Simulation summary

According to r2SCAN+rVV10, the (100) surface of tin(IV) selenide (C2/m) has a surface energy per unit area of 0.2 J/m2. At the r²SCAN level, Mn2ZnN (Cmcm) shows a formation energy of the most stable exchange antisite pair of 1.63 eV. At the r2SCAN+rVV10 level, K3Al5Te8 (C2) shows a shear modulus G of 15 GPa and a Young's modulus of 37 GPa. At the r2SCAN+rVV10 level, Zr5Mo11TcSbO48 (Cm) shows an incompressibility of 38 GPa. According to HSE06, YAsO3 (Pnma) has a formation energy from the elements of -2.5 eV per atom. According to r²SCAN, Sr3Si2O7 (P21/c) has a shear modulus G of 41 GPa and a Young's modulus of 104 GPa. According to r2SCAN+rVV10, Ca2(CN2)F2 (P-3m1) has a ρ_calc of 2.69 g/cc, an E_hull (compound itself excluded from the hull) of 11 meV atom⁻¹ and an atomisation energy per atom of 5.79 eV per atom. At the r²SCAN level, Rb12Sc3In11O26 (R3) shows a shear modulus G of 49 GPa and a Young's modulus of 126 GPa. At the r²SCAN level, CrSnF7 (C2221) shows a formation energy from the elements of -2.8 eV per atom. At the HSE06 level, Ca5Ge2Po2 (I41/acd) shows a theoretical Eg^dir of 1.55 eV and a theoretical fundamental gap including spin–orbit effects of 1.39 eV. According to r²SCAN, NbRh4Ge (P4/mmm) has an incompressibility of 251 GPa. According to r²SCAN, Ti4Au2SiC2 (P63/mmc) has a surface energy of the most stable facet and termination of 0.85 J/m2 and a work function ϕ of the energetically favoured termination of the easiest-to-form crystal face of 3.78 eV. At the r²SCAN level, ordered Ga0.5Al0.5BO3 (R-3) shows a formation energy from the elements of -2.6 eV per atom. At the PBEsol level, V2WCr2As4 (C2/m) shows an incompressibility of 148 GPa. At the r²SCAN level, La2Co (I4/mcm) shows a net spin moment of 0.0 μB/atom. At the r²SCAN level, BaCu2Si2 (I4/mmm) shows a formation energy from the elements of -0.3 eV per atom. According to r2SCAN+rVV10, arsenic(III) telluride (P21/c) has a ρ_calc of 5.73 g/cc, an E_hull (compound itself excluded from the hull) of 23 meV atom⁻¹ and an atomisation energy per atom of 2.71 eV per atom. In experiments on As2Te3 (P21/c), the density is 6.1 g/cm³. In experiments on As2Te3 (C2/m), the cohesive energy is 2.64 eV per atom (heats of formation). At the rev-vdW-DF2 level, titanium triselenide (Pcca) shows a ρ_calc of 5.37 g/cc, an E_hull (compound itself excluded from the hull) of 28 meV atom⁻¹ and a DOS at the Fermi level of 0.21 per eV per atom. At the HSE06 level, SrLaPrCo2ThO8 (P4bm) shows a volume of 14 Å3/atom. At the r2SCAN+U level, dinickel trioxide (R-3) shows a shear modulus G of 107 GPa and a Young's modulus of 275 GPa. According to evGW0 from r2SCAN, YAl3C3 (P63/mmc) has a minimum direct band gap (evGW0) of 1.78 eV. At the r²SCAN level, the (0001) surface of CsIn3Ga2O8 (R-3m) shows a VBM depth below vacuum of 1.7 eV. At the r2SCAN+rVV10 level, the (112) surface of Ba4As2Te (I-42d) shows a surface energy per unit area of 0.7 J/m2. According to r²SCAN, Hf4Sn2N3 (R-3m) has a volume of 16 Å3/atom.